r2SCAN-D4//ωB97X-D3(BJ) gives the gas-phase dissociative electron attachment e⁻ + Mg(EtCp)(OH) → Mg(EtCp) + OH⁻ (remark: not checked against measurements) a thermochemical threshold at 0 K of 2.88 eV. ωB97M-V//ωB97X-D3(BJ) gives the gas-phase dissociative ionization e⁻ + NbCl5(NHMe2) → NbCl4(NHMe2) + Cl⁺ + 2 e⁻ (remark: not checked against measurements) a thermochemical threshold at 0 K of 15.71 eV. CCSD(T)//ωB97X-D3(BJ) gives the gas-phase dissociative ionization e⁻ + AlCl2(OSiMe3) → AlCl2⁺ + OSiMe3 + 2 e⁻ (remark: not checked against measurements) a thermochemical threshold at 0 K of 13.66 eV. ωB97M-V//ωB97X-D3(BJ) predicts that the gas-phase dissociative ionization e⁻ + ScCl2(NMe2) → ScCl(NMe2)⁺ + Cl + 2 e⁻ (remark: not checked against measurements) has a thermochemical threshold at 0 K of 11.40 eV. ωB97M-V//ωB97X-D3(BJ) predicts that the gas-phase dissociative ionization e⁻ + MoO(NMe2)2 → MoO(NMe2) + NMe2⁺ (rearranged) + 2 e⁻ (remark: not checked against measurements) has a thermochemical threshold at 0 K of 9.05 eV. CCSD(T)//ωB97X-D3(BJ) gives the gas-phase dissociative ionization e⁻ + ZnCl2(OMe2) → ZnCl(OMe2)⁺ + Cl + 2 e⁻ (remark: not checked against measurements) a thermochemical threshold at 0 K of 10.91 eV. ωB97M-V//ωB97X-D3(BJ) gives the dissociative (e,2e) ionization of gas-phase Ru(PF3)5 to PF3⁺ and neutral Ru(PF3)4 (remark: not checked against measurements) a thermochemical threshold at 0 K of 13.24 eV. CCSD(T)//ωB97X-D3(BJ) predicts that the gas-phase dissociative ionization e⁻ + AlBr3(py) → AlBr2(py) + Br⁺ + 2 e⁻ (py: pyridine) (remark: not checked against measurements) has a thermochemical threshold at 0 K of 16.25 eV. r2SCAN-D4//ωB97X-D3(BJ) gives the gas-phase dissociative electron attachment e⁻ + HfF4(PMe3) → HfF3(PMe3)⁻ (as loosely held pieces) + F (remark: not checked against measurements) a thermochemical threshold at 0 K of 6.55 eV. CCSD(T)//ωB97X-D3(BJ) predicts that the gas-phase dissociative ionization e⁻ + Hf(NH2)(NMe2) → Hf(NH2) + NMe2⁺ (rearranged) + 2 e⁻ (remark: not checked against measurements) has a thermochemical threshold at 0 K of 9.77 eV. PBE0-D3(BJ)//ωB97X-D3(BJ) gives the gas-phase dissociative ionization e⁻ + AsH(NEtMe)2 → AsH(NEtMe)⁺ + NEtMe + 2 e⁻ (remark: not checked against measurements) a thermochemical threshold at 0 K of 8.85 eV. CCSD(T)//ωB97X-D3(BJ) gives the gas-phase dissociative electron attachment e⁻ + SiPhF2 → SiPhF⁻ + F (remark: not checked against measurements) a thermochemical threshold at 0 K of 4.21 eV. r2SCAN-D4//ωB97X-D3(BJ) gives the gas-phase dissociative electron attachment e⁻ + SeH(OSiMe3) → SeH + OSiMe3⁻ (remark: not checked against measurements) a thermochemical threshold at 0 K of -0.26 eV. r2SCAN-D4//ωB97X-D3(BJ) predicts that the gas-phase dissociative ionization e⁻ + PtF(acac) → Pt(acac)⁺ + F + 2 e⁻ (acac: acetylacetonato) (remark: not checked against measurements) has a thermochemical threshold at 0 K of 11.50 eV. CCSD(T)//ωB97X-D3(BJ) gives the gas-phase dissociative ionization e⁻ + ZnMe2(NCMe) → ZnMe2⁺ + MeCN + 2 e⁻ (NCMe: acetonitrile) (remark: not checked against measurements) a thermochemical threshold at 0 K of 9.22 eV. PBE0-D3(BJ)//ωB97X-D3(BJ) gives the gas-phase dissociative ionization e⁻ + MnCp(CO)2(PH3) → Mn(CO)2(PH3)⁺ + Cp + 2 e⁻ (remark: not checked against measurements; the double hybrid and the other functionals disagree) a thermochemical threshold at 0 K of 10.10 eV.